DFT results

r²SCAN molecular dynamics run on initially clean m-HfO2(-111) carrying 3.1 added HF per nm², recoil ejection of HfF from the surface, kick along the outward normal to the group HfF as a whole, which has 5 Hf-O bonds to the surface and whose Hf lies 2.23 Å below the highest atom, 1.31 nm² cell at 0 K, one trajectory after a recoil of 25.49 eV, the departing fragment being the kicked atoms with any ligands that hung on them, less any that have broken away finished: KE_⊥ of the departing fragment at 10.3 fs = 23.87 eV, KE_⊥ of the departing fragment at 22.3 fs = 20.55 eV, KE_⊥ of the departing fragment at 32.8 fs = 17.38 eV, KE_⊥ of the departing fragment at 46.3 fs = 13.34 eV, KE_⊥ of the departing fragment at 61.3 fs = 9.58 eV, KE_⊥ of the departing fragment at 77.8 fs = 7.47 eV